First-principles data

PBE+D3(BJ) gives VReS4 in P-3m1 (+1.5% biaxial strain in the (0001) plane) a density of states within about 0.4 eV of the Fermi energy of 0.681 states/eV per atom, a spin polarization near the Fermi level of -7.68 %, a largest atomic spin magnetic moment of 0.596 μ_B, an energy relative to the unstrained structure of 3.656 meV per atom and an average of the two in-plane principal stresses (tension taken as positive) of 2.310 GPa. SCAN gives Ge3TiO8 in C2/m (on the lattice of Ge3SiO8) a calculated minimum direct band gap of 2.671 eV.